1. Si(100)-(2×1) with Cl-saturated dimers (1 Cl on each dimer Si), one impact of a neutral 75 eV Ar atom, incident along the normal, aimed at a point 0.1 Å from the middle of the widest gap between the top atoms, on a line that passes 1.90 Å from Si 1.2 Å below the top and 0.15 Å from Si 2.5 Å below the top, slab at 0 K, at the moment of the greatest force on the projectile: r²SCAN+rVV10 on r²SCAN geometries (remark: not checked against measurements; one trajectory, not a mean) potential energy referenced to the undisturbed surface and a distant projectile 34.64 eV
2. bare (0001) surface of β-Si3N4 in a reconstructed form, one impact of a neutral 25 eV Ne atom, incident along the normal, aimed at a point 0.1 Å from the highest Si atom, on a line that passes 0.10 Å from Si 0.6 Å below the top and 1.66 Å from N at the top, slab at 0 K, at the moment of the greatest force on the projectile: RPBE on r²SCAN geometries (remark: not checked against measurements; one trajectory, not a mean) potential energy referenced to the undisturbed surface and a distant projectile 17.75 eV